First-principles data

According to WC, orthorhombic NaLi2Bi (Immm, orthorhombic) has a ΔHf of -0.54 eV atom⁻¹.

At the SevenNet-l3i5 (machine-learned potential) level, orthorhombic TeO2 (Ima2, orthorhombic) shows a ΔHf of -1.00 eV atom⁻¹. Experiment gives TeO2 (P41212) a formation enthalpy of -77.1 kcal/mol (298 K).

At the RPA@r2SCAN level, cubic Rh2CuGe (Fm-3m, cubic) shows a ΔHf of -0.41 eV atom⁻¹.

According to r²SCAN, tetragonal Pb2TiNbO6 (P4/mmm, tetragonal) has a ΔHf of -2.37 eV atom⁻¹.

At the GGA-PBEsol level, Lu2NbVO8 (I-4) shows a ΔHf of -3.14 eV atom⁻¹.

At the optB86b-vdW level, orthorhombic Ca4SbCl5 (Immm, orthorhombic) (remark: doubtful: it includes the strain energy of another functional's geometry) shows a ΔHf of -2.20 eV atom⁻¹.

According to DFT-LDA, HfZrSn2O8 (Immm) (remark: doubtful: it includes the strain energy of another functional's geometry) has a ΔHf of -2.97 eV atom⁻¹.

At the r²SCAN level, monoclinic ordered Ge0.75Si0.25 (C2/m, monoclinic) shows a ΔHf of 0.01 eV atom⁻¹.

At the GAM level, monoclinic Cd2MgHg2ZnS6 (Cm, monoclinic) shows a ΔHf of -0.45 eV atom⁻¹.

According to LAK, orthorhombic Hf4N4At3Br (Fmm2, orthorhombic) (remark: doubtful: it includes the strain energy of another functional's geometry) has a ΔHf of -1.75 eV atom⁻¹.

At the BEEF-vdW level, B19 AuCd (Pmma) (remark: doubtful: it relaxed to a cell whose proportions differ from the given one's by over 8%) shows a ΔHf of -0.17 eV atom⁻¹. As measured, AuCd (phase not stated) has a formation enthalpy of -0.201 eV/atom (298.15 K).

According to r²SCAN, M'-LuTaO4 (P2/c) has a ΔHf of -3.55 eV atom⁻¹.